Calculated properties

Within DFT-r2SCAN, Rh-site Ag at the [11̄0] symmetric tilt Σ3 (112) grain boundary in CsCl-type RhAl (one segregated atom for every 0.87 nm² of boundary) (remark: not checked against measurements) is found to have a Rice-Wang change in work of separation per solute atom, solute at its most stable site on either fracture surface (negative if embrittling) of -1.11 eV, a ΔW_sep per unit area with the solute on its preferred fracture surface, at the most stable site of -0.20 J m-2 and a free-surface segregation energy ΔE_seg^FS in RhAl, relative to the solute on a substitutional bulk site, for the most stable site on either fracture surface (negative = segregation favored) of -2.11 eV. Sn at the Rh(111)/TaN(0001) coincidence interface with Ta-terminated WC-type TaN (one impurity atom per 1.00 nm², near-coincidence match of 16:13 surface cells, in-plane rotation 13.9°, misfit accommodated by straining TaN 1.5% and 1.5%) was studied in DFT-PBEsol (remark: the same calculation in r2SCAN missed its lab check; an idealized interface, with no sites tried inside the TaN; the conductor would break within itself first), where its Rice-Wang embrittlement energy per solute atom, signed negative for embrittlers and positive for cohesion enhancers, solute ending up on the Rh fracture surface equals -1.28 eV. S solute atom in the [001]-tilt Σ5 (210) symmetric grain boundary of bcc W (one segregated atom for every 0.90 nm² of boundary) was studied in DFT-r2SCAN (remark: only its sign was checked against measurements), where its Δ(2γ_int) per solute atom in the Rice-Wang model, solute in the as-cleaved position (negative = embrittling) equals -2.46 eV and its change in the Griffith work of interfacial separation due to the solute (solute left at the site where cleavage finds it) equals -0.44 J m-2. Within RPBE, Pd segregant at the Σ11 (332)[11̄0] STGB in fcc Cu (one segregated atom for every 1.20 nm² of boundary) (remark: only its sign in r2SCAN was checked against measurements) is found to have a Rice-Wang change in work of separation per solute atom, solute at its most stable site on either fracture surface (negative if embrittling) of 0.06 eV. Ta at the coincidence interface of Cu(111) with C-terminated 3C-SiC(-1-1-1) (one solute atom per 0.72 nm², matched at 13:9 surface cells, rotated by 13.9°, SiC strained by -1.4% and -1.4%) was studied in DFT-PBEsol (remark: the same calculation in r2SCAN missed its lab check; an idealized interface, with no sites tried inside the SiC), where its Rice-Wang embrittlement energy per solute atom, signed negative for embrittlers and positive for cohesion enhancers, solute ending up on the Cu fracture surface equals 1.43 eV. Mg solute atom at the [001] symmetric tilt Σ5 (310) grain boundary in face-centred cubic Ir (one segregated atom for every 0.94 nm² of boundary) was studied in DFT-PBEsol (remark: only its sign in r2SCAN was checked against measurements), where its Δ(2γ_int) per solute atom in the Rice-Wang model, solute in the as-cleaved position (negative = embrittling) equals -0.20 eV. zirconium at the coincidence-lattice interface of molybdenum (110) with the nitrogen-terminated (111) face of TiN (one impurity atom per 0.98 nm², near-coincidence match of 14:13 surface cells, in-plane rotation 0.8°, misfit accommodated by straining TiN 0.2% and -2.7%) was studied in DFT-r2SCAN (remark: this method missed its lab check; an idealized interface, with no sites tried inside the TiN; the fracture surfaces are metastable), where its Rice-Wang embrittlement energy per solute atom, signed negative for embrittlers and positive for cohesion enhancers, solute ending up on the TiN fracture surface equals -2.74 eV and its change in work of separation per unit area, solute on the TiN fracture surface equals -0.45 J m-2. Pt at the Σ19 symmetric tilt grain boundary of bcc Mo with boundary plane (116) and tilt axis [11̄0] (one segregated atom for every 0.61 nm² of boundary) was studied in RPBE (remark: only its sign in r2SCAN was checked against measurements), where its Δ(2γ_int) per solute atom in the Rice-Wang model, solute in the as-cleaved position (negative = embrittling) equals -0.28 eV. Within DFT-r2SCAN, Zn at the coincidence-site interface formed by joining Cu(111) to Ti(0001) (areal solute density 1/0.66 nm⁻², commensurate 4:3 surface cells, θ = 30°, ε(Ti) = -0.6%, -0.6%) (remark: this method missed its lab check; an idealized interface, with no sites tried inside the Ti; the conductor would break within itself first) is found to have a Rice-Wang embrittlement energy per solute atom, signed negative for embrittlers and positive for cohesion enhancers, solute ending up on the Cu fracture surface of -0.24 eV and a ΔW_sep (solute on the Cu fracture surface) of -0.06 J m-2. O impurity at the Sigma 3 (112) symmetric tilt boundary about [11̄0] in bcc Ta (one segregated atom for every 0.80 nm² of boundary) was studied in DFT-r2SCAN (remark: only its sign was checked against measurements; the host has moments that may be an artifact), where its Δ(2γ_int) per solute atom in the Rice-Wang model, solute in the as-cleaved position (negative = embrittling) equals -0.73 eV and its change in the Griffith work of interfacial separation due to the solute (solute left at the site where cleavage finds it) equals -0.15 J m-2.